{"compound": "ScFe4Zn", "space_group": "F-43m, #216", "method": "r²SCAN", "average Sc Bader charge [e]": 1.51, "average Fe Bader charge [e]": -0.35, "average Zn Bader charge [e]": -0.12}
{"compound": "Ho7PtI12", "space_group": "R-3, #148", "method": "r2SCAN+rVV10", "average Ho Bader charge [e]": 1.68, "average Pt Bader charge [e]": -3.22, "average I Bader charge [e]": -0.71}
{"compound": "Ag2ZnAl", "space_group": "Pmm2, #25", "method": "r²SCAN", "average Ag Bader charge [e]": -0.54, "average Zn Bader charge [e]": 0.03, "average Al Bader charge [e]": 1.05}
{"compound": "ScHf2Ga9", "space_group": "P4/mmm", "method": "r²SCAN", "average Sc Bader charge [e]": 1.40, "average Hf Bader charge [e]": 1.31, "average Ga Bader charge [e]": -0.45}
{"compound": "Ti3GeCN", "space_group": "P-3m1", "method": "r²SCAN", "average Ti Bader charge [e]": 1.61, "average Ge Bader charge [e]": -1.05, "average C Bader charge [e]": -1.93, "average N Bader charge [e]": -1.86}
{"compound": "TaW5Mo6", "space_group": "Immm, #71", "method": "r²SCAN", "average Ta Bader charge [e]": 0.73, "average W Bader charge [e]": -0.10, "average Mo Bader charge [e]": -0.04}
{"compound": "dinickel silicide (Ni2Si)", "space_group": "Pmmn, #59", "method": "r²SCAN", "average Ni Bader charge [e]": -0.21, "average Si Bader charge [e]": 0.42}
{"compound": "Ba3Zn2Sb4", "space_group": "C2/m, #12", "method": "r2SCAN+rVV10", "average Ba Bader charge [e]": 1.29, "average Zn Bader charge [e]": 0.21, "average Sb Bader charge [e]": -1.07}